[r²SCAN on HSE06 geometries] 3C-SiC (F-43m), B on C's site next to B on Si's site, 3C polytype, charge -1, spin 1/2, about C3v symmetry, nucleus: Si with 3 C at 1.89 to 1.92 Å and 1 B at 1.93 Å, 1.93 Å from the atom with the most spin, mean of 3 alike (remark: the isotropic part lacks core polarization): isotropic part of the ²⁹Si hyperfine tensor = 11.0 MHz, axial spin-dipolar term b of the ²⁹Si A-tensor (A∥ = a_iso + 2b) = -1.41 MHz
[PBEsol on HSE06 geometries] diamond cubic Si (Fd-3m), Pt on Si's site next to S on Si's site, charge -1, spin 1/2, about Cs symmetry, nucleus: Si with 3 Si at 2.34 to 2.52 Å, 1 S at 2.66 Å and 1 Pt at 2.79 Å, 2.79 Å from the atom with the most spin (remark: this charge is never the stable one; the isotropic part lacks core polarization): isotropic part of the ²⁹Si hyperfine tensor = 6.65 MHz, axial spin-dipolar term b of the ²⁹Si A-tensor (A∥ = a_iso + 2b) = 0.08 MHz
[r²SCAN on HSE06 geometries] beta-Si3N4, rhenium incorporated on the silicon sublattice, charge 0, spin 1/2, about Cs symmetry, nucleus: Si with 4 N at 1.72 to 1.73 Å, 5.28 Å from the atom with the most spin, mean of 2 alike (remark: the isotropic part lacks core polarization): isotropic part of the ²⁹Si hyperfine tensor = -3.04 MHz, axial spin-dipolar term b of the ²⁹Si A-tensor (A∥ = a_iso + 2b) = -0.32 MHz
[hybrid DFT (HSE06)] zircon-type HfSiO4, manganese incorporated on the hafnium sublattice, charge +1, spin 2, about Cs symmetry, nucleus: Si with 4 O at 1.57 to 1.66 Å, 3.52 Å from the atom with the most spin (remark: the ground state is unsure; the isotropic part lacks core polarization): isotropic part of the ²⁹Si hyperfine tensor = 7.35 MHz, axial spin-dipolar term b of the ²⁹Si A-tensor (A∥ = a_iso + 2b) = -0.25 MHz